PET-OMAD-S (machine-learned potential) run on rock-salt VC (Fm3̄m) finished: shear modulus (Hill average) = 177.5 GPa, Young's modulus (Hill average) = 440.5 GPa, elastic constant C11 = 587.2 GPa, elastic constant C12 = 131.8 GPa, elastic constant C44 = 150.1 GPa, Poisson's ratio (Hill average) = 0.241; vs observed: shear modulus = 157 GPa (298 K), Young's modulus = 422 GPa, Poisson's ratio = 0.22 (298 K)
PET-OMAD-S (machine-learned potential) run on MoSiC₂ (R3m) finished: shear modulus (Hill average) = 83.34 GPa, Young's modulus (Hill average) = 221.4 GPa, elastic constant C11 = 331.9 GPa, elastic constant C12 = 132.8 GPa, elastic constant C13 = 147.7 GPa, elastic constant C33 = 430.5 GPa
r2SCAN meta-GGA run on rock-salt SrS finished: shear modulus (Hill average) = 35.15 GPa, Young's modulus (Hill average) = 86.21 GPa, elastic constant C11 = 119.8 GPa, elastic constant C12 = 18.83 GPa, elastic constant C44 = 27.50 GPa
GGA-PBEsol run on 2H-SiC, under biaxial strain of -1.6% in the (112̄0) plane finished: shear modulus (Hill average) = 187.9 GPa, Young's modulus (Hill average) = 449.4 GPa, energy relative to the unstrained cell = 9.578 meV/atom, mean in-plane stress, positive in tension = -9.188 GPa, Poisson's ratio (Hill average) = 0.196; vs observed: unstrained SiC (hexagonal (α), P63mc): shear modulus = 168.3 GPa (293 K); unstrained SiC (phase not stated): Young's modulus = 420 GPa (297 K, CVD), Poisson's ratio = 0.17 (ceramic grade SiC-1)